Calculated properties

wurtzite ZnTe (space group P6$_{3}$mc), (11$\bar{2}$0) surface plane, slab thickness = 8.7 Å by TPSS -> valence band maximum below the vacuum level 5.43 eV; vs measured: ZnTe (F-43m): ionisation energy = 5.79 eV
MgS (magnesium sulfide), film with its surfaces parallel to the (001) planes, about 10 Å thick, with zinc in place of the outermost magnesium by PBE -> valence band maximum below the vacuum level 5.65 eV
zinc-blende Sn$_{0.5}$Ge$_{0.5}$, (110) surface plane, H-passivated thin film, t = 10.8 Å by PBE+D3(BJ) -> valence band maximum below the vacuum level 4.41 eV
TlSe-type TlInS$_{2}$, (100) surface plane, slab thickness = 3.9 Å by HSE06@PBE -> valence band maximum below the vacuum level 6.21 eV
PbCd$_{4}$S$_{5}$ (lead cadmium sulfide) (space group C2/m), (010) surface plane, slab thickness = 7.8 Å by PBE0@PBE -> valence band maximum below the vacuum level 5.89 eV
SnGe$_{2}$ (tin germanide) (space group P$\bar{3}$m1), (10$\bar{1}$1) surface plane, H-passivated thin film, t = 3.4 Å by PBEsol -> valence band maximum below the vacuum level 4.83 eV
Pb$_{6}$S$_{3}$SeTe$_{2}$ (space group P2/m), (110) surface plane, slab thickness = 11.5 Å by PBE0@PBE -> valence band maximum below the vacuum level 5.41 eV
TaNbWS$_{6}$ (tantalum niobium tungsten sulfide) (space group Cm), free-standing 2D crystal, layer count 1 by PBE+D3(BJ) -> valence band maximum below the vacuum level 5.83 eV
gamma-InSe (space group R3m), free-standing 2D crystal, 2-layer by HSE06@PBE -> valence band maximum below the vacuum level 5.99 eV
Zr3S4Se2, sheet by LDA -> valence band maximum below the vacuum level 6.10 eV
Bi₂TeSSe, ultrathin sheet by r²SCAN+D3(BJ) (remark: doubtful) -> valence band maximum below the vacuum level 6.24 eV
zircon-type LuVO$_{4}$, (110) surface plane, slab thickness = 9.9 Å by HSE06 -> valence band maximum below the vacuum level 8.77 eV